First-principles data

NbRu2Al [Pm-3m] / HSE06 (remark: doubtful: it includes the strain energy of another functional's geometry) / energy relative to the Fm-3m order: 103.8 meV/atom
Fe4Ni3Pt2 [Imm2] / PBEsol+DMFT / largest lasting moment of a d shell in the paramagnet: 2.336 μB / largest instantaneous moment of a d shell: 2.652 μB
Ge7Sn [P-43m] / LDA / density of states within about 0.2 eV of the Fermi level: 0.024 states/eV per atom / shear modulus (Hill average): 47.68 GPa / Young's modulus (Hill average): 115.6 GPa / elastic constant C11: 114.5 GPa / elastic constant C12: 43.07 GPa / elastic constant C44: 57.85 GPa
Mo2VReTe8 [Imm2], -1% biaxial strain in the (010) plane / PBEsol+DMFT / largest lasting moment of a d shell in the paramagnet: 0.019 μB / largest instantaneous moment of a d shell: 1.909 μB